First-principles data

Formula, Space group, System, Theory, Remark, Result
Mo(CO)5* dissociation into Mo(CO)4* and CO* on Mo(110), -, -, rev-vdW-DF2, this method puts whole depositions too far uphill, "reaction energy relative to isolated adsorbed species, without coadsorbate interactions -0.51 eV"
amorphous SiO2 with 4.1 OH/nm², -, "reaction O-H* + Ru(acac)2(CO)2 → O-Ru(acac)(CO)2* + Hacac (Ru(acac)2(CO)2 = bis(acetylacetonato)dicarbonylruthenium), supercell area 1.45 nm², p_gas = 10 Pa", transition-state theory on ωB97M-V//r2SCAN+rVV10, not checked against measurements; one patch of a glass that a learned potential made; the slab has a lower form, Arrhenius activation energy for desorption of the gaseous product at 250 °C 1.93 eV; base-10 logarithm of the product desorption rate constant in s⁻¹ at 250 °C 0.3
bare Ru(0001) surface, -, "reaction HfCl4 → HfCl3* + Cl* at a full inhibitor layer of C6H6 (bound by C6H6 → C6H6*; 2.5 per nm²), supercell area 1.57 nm², p_gas = 10 Pa", transition-state theory on r2SCAN+rVV10, "not checked against measurements; the inhibitors move aside, over an unknown barrier; the product can fall back, so it assumes a further step that takes 1 s; with estimated vibrations", "log10 of the site-normalized net reaction rate in s⁻¹ at 150 °C, with competing channels neglected -8.5; log10 of the site-normalized net reaction rate in s⁻¹ at 250 °C, with competing channels neglected -9.4; log10 of the site-normalized net reaction rate in s⁻¹ at 350 °C, with competing channels neglected -10.0"
exit-channel complex of the gas-phase Ga(C2H5)3 + BH3 → GaH(C2H5)2 + BH2CH2CH3 ligand exchange, -, multiplicity = 1, ωB97X-D3(BJ), -, gallium–carbon distance for the bond that the reaction cleaves 3.31 Å; Ga–C Mayer BO (bond cleaved in the reaction) 0.00; boron–hydrogen distance for the bond that the reaction cleaves 1.30 Å; B–H Mayer BO (bond cleaved in the reaction) 0.53; d(Ga–H) for the bond formed by the reaction 1.78 Å; Mayer bond order of the Ga–H bond formed in the reaction 0.41
the reaction CHOH* → CH* + OH* on Si-terminated CoSi2(111), -, -, harmonic transition-state theory on RPBE//rev-vdW-DF2, -, "log10(k1/s⁻¹), forward step, T = 200 °C 6.9; log10(k1/s⁻¹), forward step, T = 300 °C 7.9; log10(k1/s⁻¹), forward step, T = 400 °C 8.6; 300 °C reverse rate constant per site at unit coverages, log10(k/s⁻¹) 5.1"
β-trisilicon tetranitride, -, "C_i center, charge 0, spin 1, about Cs symmetry, nucleus: Si with 3 N at 1.72 to 1.73 Å and 1 C at 1.86 Å, 2.55 Å from the atom with the most spin, mean of 2 alike", HSE06, the isotropic part lacks core polarization, isotropic part of the ²⁹Si hyperfine tensor -79.3 MHz; ²⁹Si anisotropic hyperfine parameter b (with A∥ = a + 2b) -4.88 MHz
TaNBr/ε-TaN(10-11) (N-terminated surface), -, -, r2SCAN+rVV10//rev-vdW-DF2, the same calculation in rev-vdW-DF2 missed its lab check, "formation energy relative to Ta(s), HBr(g), NH3(g) and H2(g) -3.22 eV"
w-aluminium nitride, -, "C_N center, spin state with total moment 2 μB for defect charge +1 and 1 μB for defect charge 0", HISS, "such barriers missed their lab check, and real ones can be far lower", Marcus barrier for hole capture in charge state 0 0.01 eV
clean amorphous Al2O3, -, "F atom (bonded to H, and to Al of the surface; donating an H bond to O) of intact adsorbed HF, surface coverage 0.90 nm⁻²", PBEsol ΔSCF on r2SCAN+rVV10 geometries, "its lab check passed, but had no case like this; one small patch, and a learned potential made the glass; at best metastable, as a reacted form is lower", F 1s XPS binding energy referred to the vacuum level of the surface before adsorption and calibrated to a single measured peak 692.45 eV
a-InZnO (In:Zn = 1:5), -, "O atom (bonded to 2 In and 2 Zn; 3.89 Å from the defect) at interstitial H (charge -1; as H on metal; nearest metals Zn at 1.6 Å, Zn at 1.7 Å, Zn at 2.7 Å, Zn at 2.8 Å and In at 2.8 Å)", r²SCAN, "not checked against measurements; a learned potential made the glass; usually not the lowest form at this charge; without the cell's charged background, about 0.2 eV higher per unit of positive charge; with the core hole its sign may differ", "O 1s binding energy shift in the initial-state approximation, relative to the O mean in the pristine film 0.24 eV; initial-state O 1s core-level shift (CLS) from the same atom's binding energy in the pristine structure -0.07 eV"
gas-phase reaction InH2(nPr) → InH3 + propene, -, -, transition-state theory on ωB97M-V//PBE0-D3(BJ), not checked against measurements, log10 k∞ (s⁻¹) at 200 °C -2.7; log10 k∞ (s⁻¹) at 300 °C 0.0; log10 k∞ (s⁻¹) at 400 °C 2.0
gaseous HCHO, -, name: formaldehyde, r2SCAN-D4//ωB97X-D3(BJ), -, IP_ad 10.58 eV
"SiMe3Cl adsorbed on hydroxylated β-Ga2O3(010), with 5.8 terminal OH and 5.8 bridging OH per nm²", -, molecularly adsorbed at 0.73 per nm², ωB97M-V//r2SCAN+rVV10, "not checked against measurements; at best metastable, as a reacted form is lower in r2SCAN+rVV10", ΔE_ads (negative means binding) -0.71 eV
InGaZnO4 quenched into the amorphous state at 3 K ps⁻¹, -, "O atom (neighbours Ga at 1.96 Å (which has 5 O), In at 2.16 Å (5 O), In at 2.19 Å (6 O), In at 2.21 Å (4 O); 2.52 Å from the defect) at an O vacancy holding one H (charge +1; as H on metal; the missing O was bonded to 3 Ga; nearest metals Ga at 1.6 Å, Ga at 2.1 Å, Ga at 2.7 Å, Ga at 2.8 Å and In at 3.3 Å)", LAK on r2SCAN geometries, "such values missed their lab check; a learned potential made the glass; includes a lasting rearrangement of the glass; the sign means little, as η is near 1", NQCC C_Q for ¹⁷O 1.77 MHz; quadrupolar asymmetry 0.94
the aqueous cleavage of the Si-N bond of Si(OH)3-N(SiH3)2 (a cluster model of silicon nitride) by water (helped by NH4⁺), -, "3 further explicit waters, etchant at 1 mol/L, associative path", ωB97M-V/SMD//B3LYP-D4, this method missed its lab check, "ΔGRC relative to isolated reactants (T = 25 °C) 18.8 kJ mol⁻¹; relative Gibbs energy of TS1 (Si-O bond forming and H transfer, 25 °C, separated reactants taken as zero) 99.1 kJ mol⁻¹; relative Gibbs energy of the intermediate adduct (25 °C, separated reactants taken as zero) 92.6 kJ mol⁻¹; relative Gibbs energy of the post-reaction complex (25 °C, separated reactants as zero) 0.2 kJ mol⁻¹"
F on O's site in amorphous In2O3, -, "at an O site originally bonded to In at 2.17 Å, In at 2.18 Å, In at 2.29 Å, In at 2.37 Å", HSE06, a learned potential made the glass; not checked against measurements; one site in one model, Ec − ε(+/−) -1.52 eV
perovskite CaTiO3 with 3 Zr for Ti in 8 formula units, -, "one quasi-random cell, stress-free", HSE06 on r2SCAN+rVV10 geometries, not checked against measurements, ΔE vs. 0.625 CaTiO3 (perovskite) + 0.375 CaZrO3 (perovskite) 75.5 meV per formula unit
gaseous Ru(NHSi(NH2)3)(EtCp), -, -, ωB97X-D3(BJ), -, permanent dipole moment 2.14 D
one Ir atom on free-standing graphene with a four-atom vacancy (one C plus its three nearest neighbours removed) whose 6 rim atoms each carry one H, -, at its adsorption site, r2SCAN+rVV10, this method missed its lab check, atom-to-midplane distance of the sheet 1.30 Å
hafnium dioxide, "Pca2_1, No. 29", Ba_Hf center, r²SCAN, the spin is unsure, "N_unpaired (q = 0) 2; N_unpaired (q = -1) 1; N_unpaired (q = -2) 0.0; m_loc(Ba), q = 0, PAW-sphere projection 0.07 μ_B"
"benzotriazole adsorbed on amorphous Si2N2O with 1.7 NH2, 3.4 OH and 3.4 NH per nm²", -, "coverage 0.85 per nm², intact", RPBE-D3//r2SCAN+rVV10, "not checked against measurements; one small patch, and a learned potential made the glass; the surface is metastable, as it has a lower form", ΔE_ads (negative means binding) -1.02 eV
third transition state for Si–Ge bond cleavage in SiH(GeH3)(OH)-GeH3 (SiGe cluster model) by HF in water, -, "3 further explicit waters, etchant at 1 mol/L, associative path; at this point: 2 H transfers", ωB97M-V/SMD//B3LYP-D4, -, IAO charge on the central Si atom 1.30 e; intrinsic atomic orbital (IAO) charge of the departing germanium -0.14 e
gaseous Bi(OSiMe3)3, -, -, PBE0-D3(BJ), -, Bi-O internuclear separation (center-ligand) 2.038 Å; intrinsic atomic orbital charge on the central Bi 1.52 e; atoms-in-molecules (AIM) charge of the central Bi atom 1.88 e
"Si(100)-(2×1), with one Br on each dimer atom", -, "one impact of a neutral 25 eV Ar atom, incident along the normal, on a line that passes 0.93 Å from Br 2.1 Å above the top and 0.70 Å from Si at the top, slab at 0 K, depths below the host's highest atom, negative above it", r2SCAN molecular dynamics, "one trajectory, not a mean", instantaneous depth of the bombarding particle 38.5 fs into the trajectory -2.90 Å; instantaneous depth of the bombarding particle 47.4 fs into the trajectory -2.76 Å; instantaneous depth of the bombarding particle 69.7 fs into the trajectory -2.56 Å; instantaneous depth of the bombarding particle 97.2 fs into the trajectory -3.02 Å; instantaneous depth of the bombarding particle 117.9 fs into the trajectory -3.52 Å; instantaneous depth of the bombarding particle 159.9 fs into the trajectory -4.58 Å
gaseous MnO(OH), -, name: hydroxooxomanganese, binary-encounter-Bethe (BEB) theory on Hartree-Fock orbitals with an ωB97M-V threshold, not checked against measurements; its ionization threshold is unsure; Hartree-Fock's electronic state may differ from DFT's; spin-contaminated, total cross section for ionization by electron impact at 10 eV 0.000389 Å²; total cross section for ionization by electron impact at 12 eV 0.0758 Å²; total cross section for ionization by electron impact at 15 eV 0.545 Å²; total cross section for ionization by electron impact at 20 eV 1.68 Å²; total cross section for ionization by electron impact at 30 eV 3.51 Å²; total cross section for ionization by electron impact at 50 eV 5.31 Å²
H at the Σ5 (001) twist grain boundary in fcc Cu, -, "interstitial, 3.13 solute atoms per nm²", r2SCAN + Landauer transport, this method missed its lab check on pure metals' clean boundaries; may not be converged, ΔRA relative to the clean boundary 0.069 fΩ m²; area-specific resistance 0.227 fΩ m²; average reflection probability R 20.1 %; conductance per area from the Landauer formula 0.8842 ×10¹⁵ S/m²
the gas-phase reaction Ge(OMe)4 + H2S → Ge(OMe)3(SH) + MeOH, -, -, ωB97M-V//PBE0-D3(BJ), not checked against measurements, reaction enthalpy ΔHr at T = 298 K -5.6 kJ mol⁻¹; ΔGr at 298 K and 1 bar -13 kJ mol⁻¹; ΔGr at 500 K and 1 bar -19 kJ mol⁻¹; ΔGr at 700 K and 1 bar -26 kJ mol⁻¹
clean Cu(111) vs. amorphous HfO2 with 6.7 OH/nm², -, "initial uptake of HfI4 after the inhibitor pyridine (100 Pa; a full layer wherever it stays), p_precursor = 10 Pa", transition-state theory on r2SCAN+rVV10 (no better than guessing on published processes), "this method missed its lab check on sticking probabilities; first steps on ideal surfaces, not a film's selectivity; one patch of a glass that a learned potential made; this approach missed its lab check on selectivity; uptake on Cu(111) is rough; uptake on HfO2 may be too high", log10 of the ratio of the uptake rate on Cu(111) to that on HfO2 at 350 °C 0.0
the gas-phase addition OsO4 + CH4 → OsO2(CH3O)(OH), -, -, PBE0-D3(BJ)//ωB97X-D3(BJ), not checked against measurements, enthalpy change of the reaction at 298 K -35.4 kJ mol⁻¹
0.25 ML O(fcc)/Ir(111)-(2×2), -, "O atom (bonded to C and Si, and to Ir of the surface) of intact adsorbed SiMe3(OMe), surface coverage 0.98 nm⁻²", r2SCAN ΔSCF on r2SCAN+rVV10 geometries, not checked against measurements; a bond of the surface opens, "core-level O 1s binding-energy shift (relative to O bonded to C and Si in gaseous SiMe3(OMe), after adding the adsorbate-free surface's work function) -0.14 eV; initial-state part of the O 1s shift (relative to O bonded to C and Si in gaseous SiMe3(OMe), after adding the adsorbate-free surface's work function) 2.42 eV; final-state (screening) part of the O 1s shift (relative to O bonded to C and Si in gaseous SiMe3(OMe), after adding the adsorbate-free surface's work function) -2.56 eV"
"HfF4 + SiH3 → HfF3 + SiH3F (abstraction, gas phase)", -, -, PW6B95-D3(BJ)//ωB97X-D3(BJ), the same calculation in ωB97M-V missed its lab check on transition metals' reaction enthalpies; strong spin-orbit coupling is left out, enthalpy change of the reaction at 298 K 31.9 kJ mol⁻¹
[Co(C6H4NO2)(H2O)4]⁺(aq), -, "octahedral, quartet, ligand bound by 1 carboxyl O and 1 ring N; ligand, in any protonation state: picolinate", B3LYP-D4/C-PCM with no outer waters, -, length of the bond between Co and the carboxyl O of the ligand 2.068 Å; d(Co–N_ring) 2.101 Å; length of the shortest Co–OH₂ bond 2.134 Å; Co–H2O bond length (max) 2.153 Å